Simulation summary

Within DFT-HSE06, Cr on Ga's site in zinc-blende GaP (F-43m) (charge 0, spin 3/2, about C3v symmetry, nucleus: P with 3 Ga at 2.35 Å and 1 Cr at 2.38 Å, 2.38 Å from the atom with the most spin) (remark: the isotropic part lacks core polarization) is found to have an isotropic component of the phosphorus-31 hyperfine tensor of -10.4 MHz and a ³¹P anisotropic hyperfine coupling constant b (A∥ = a + 2b) of 1.70 MHz.

A Fe substitutional on In in cubic InP (F4̄3m) (charge -1, spin 2, about D2d symmetry, nucleus: P with 1 Fe at 2.43 Å and 3 In at 2.54 to 2.55 Å, 2.43 Å from the atom with the most spin, mean of 4 alike) was studied in PBEsol on HSE06 geometries (remark: a mean over unlike nuclei or directions; another electronic state than HSE06's; the isotropic part lacks core polarization; in a test radical the isotropic part was over 25% off the all-electron value), where its isotropic component of the phosphorus-31 hyperfine tensor equals 30.2 MHz and its ³¹P anisotropic hyperfine coupling constant b (A∥ = a + 2b) equals 3.00 MHz.